Computed values

- gas-phase reaction SiHMe(OEt)2 + HF → SiHF(OEt)2 + CH4: transition-state theory on ωB97M(2)//PBE0-D3(BJ) (remark: not checked against measurements; the barrier from the reactants' complex may be much higher) log10 of the effective first-order rate constant in s⁻¹ for 100 Pa of coreactant at 200 °C -13.4, log10 of the effective first-order rate constant in s⁻¹ for 100 Pa of coreactant at 300 °C -10.7, log10 of the effective first-order rate constant in s⁻¹ for 100 Pa of coreactant at 400 °C -8.8
- the gas-phase reaction InCp + H2O → In(OH) + CpH: transition-state theory on ωB97M(2)//PBE0-D3(BJ) (remark: not checked against measurements; the barrier from the reactants' complex may be much higher) log10 of the effective first-order rate constant in s⁻¹ for 100 Pa of coreactant at 200 °C -4.9, log10 of the effective first-order rate constant in s⁻¹ for 100 Pa of coreactant at 300 °C -3.5, log10 of the effective first-order rate constant in s⁻¹ for 100 Pa of coreactant at 400 °C -2.5
- gas-phase reaction VH4 + NH3 → VH3(NH2) + H2: transition-state theory on r²SCAN-D4//PBE0-D3(BJ) (remark: not checked against measurements; the reactants first form a complex; the barrier from the reactants' complex may be much higher; at the collision or kT/h limit) log10 of the effective first-order rate constant in s⁻¹ for 100 Pa of coreactant at 300 °C 7.0, log10 of the effective first-order rate constant in s⁻¹ for 100 Pa of coreactant at 400 °C 6.9
- gas-phase reaction SiHCl3 + NH3 → SiHCl2(NH2) + HCl: transition-state theory on ωB97M-V//PBE0-D3(BJ) (remark: not checked against measurements; the barrier from the reactants' complex may be much higher) log10 of the effective first-order rate constant in s⁻¹ for 100 Pa of coreactant at 200 °C -3.5, log10 of the effective first-order rate constant in s⁻¹ for 100 Pa of coreactant at 300 °C -2.4, log10 of the effective first-order rate constant in s⁻¹ for 100 Pa of coreactant at 400 °C -1.6
- gas-phase reaction TiCp2Cl2 + SiH4 → TiCp2HCl + SiH3Cl: transition-state theory on ωB97M(2)//PBE0-D3(BJ) (remark: not checked against measurements) log10 of the effective first-order rate constant in s⁻¹ for 100 Pa of coreactant at 200 °C -10.9, log10 of the effective first-order rate constant in s⁻¹ for 100 Pa of coreactant at 300 °C -8.5, log10 of the effective first-order rate constant in s⁻¹ for 100 Pa of coreactant at 400 °C -6.8
- the gas-phase reaction Ti(C5Me5)(OMe)3 + HF → Ti(C5Me5)F(OMe)2 + MeOH: transition-state theory on r²SCAN-D4//PBE0-D3(BJ) (remark: not checked against measurements; the reactants first form a complex; the barrier from the reactants' complex may be much higher) log10 of the effective first-order rate constant in s⁻¹ for 100 Pa of coreactant at 200 °C 5.6, log10 of the effective first-order rate constant in s⁻¹ for 100 Pa of coreactant at 300 °C 5.0, log10 of the effective first-order rate constant in s⁻¹ for 100 Pa of coreactant at 400 °C 4.6
- gas-phase reaction Nb(NEt2)5 + NH3 → Nb(NH2)(NEt2)4 + HNEt2: transition-state theory on ωB97M(2)//PBE0-D3(BJ) (remark: not checked against measurements; the barrier from the reactants' complex may be much higher) log10 of the effective first-order rate constant in s⁻¹ for 100 Pa of coreactant at 200 °C -3.3, log10 of the effective first-order rate constant in s⁻¹ for 100 Pa of coreactant at 300 °C -2.4, log10 of the effective first-order rate constant in s⁻¹ for 100 Pa of coreactant at 400 °C -1.7
- gas-phase reaction Rh(thd)(C2H4)2 + H2 → RhH(C2H4)2 + Hthd, thd: 2,2,6,6-tetramethyl-3,5-heptanedionato: transition-state theory on ωB97M-V//PBE0-D3(BJ) (remark: not checked against measurements; the saddle lies below the separated products; oxidative addition wasn't searched) log10 of the effective first-order rate constant in s⁻¹ for 100 Pa of coreactant at 200 °C -8.7, log10 of the effective first-order rate constant in s⁻¹ for 100 Pa of coreactant at 300 °C -6.4, log10 of the effective first-order rate constant in s⁻¹ for 100 Pa of coreactant at 400 °C -4.7
- gas-phase reaction Sb(NMe2)3 + HF → SbF(NMe2)2 + HNMe2: transition-state theory on ωB97M(2)//PBE0-D3(BJ) (remark: not checked against measurements; the reactants first form a complex; the barrier from the reactants' complex may be much higher) log10 of the effective first-order rate constant in s⁻¹ for 100 Pa of coreactant at 200 °C 6.7, log10 of the effective first-order rate constant in s⁻¹ for 100 Pa of coreactant at 300 °C 5.9, log10 of the effective first-order rate constant in s⁻¹ for 100 Pa of coreactant at 400 °C 5.5
- gas-phase reaction HfCl4 + H2S → HfCl3(SH) + HCl: transition-state theory on CCSD(T)//PBE0-D3(BJ) (remark: not checked against measurements; the barrier from the reactants' complex may be much higher) log10 of the effective first-order rate constant in s⁻¹ for 100 Pa of coreactant at 200 °C -4.8, log10 of the effective first-order rate constant in s⁻¹ for 100 Pa of coreactant at 300 °C -3.4, log10 of the effective first-order rate constant in s⁻¹ for 100 Pa of coreactant at 400 °C -2.3
- gas-phase reaction InMe2(OiPr) + H2O → InMe2(OH) + iPrOH: transition-state theory on ωB97M-V//PBE0-D3(BJ) (remark: not checked against measurements; the saddle lies below the separated products; the reactants first form a complex; the barrier from the reactants' complex may be much higher) log10 of the effective first-order rate constant in s⁻¹ for 100 Pa of coreactant at 300 °C 6.8, log10 of the effective first-order rate constant in s⁻¹ for 100 Pa of coreactant at 400 °C 6.1
- gas-phase reaction NbF5 + SiH4 → NbHF4 + SiH3F: transition-state theory on CCSD(T)//PBE0-D3(BJ) (remark: not checked against measurements) log10 of the effective first-order rate constant in s⁻¹ for 100 Pa of coreactant at 200 °C -5.1, log10 of the effective first-order rate constant in s⁻¹ for 100 Pa of coreactant at 300 °C -3.7, log10 of the effective first-order rate constant in s⁻¹ for 100 Pa of coreactant at 400 °C -2.7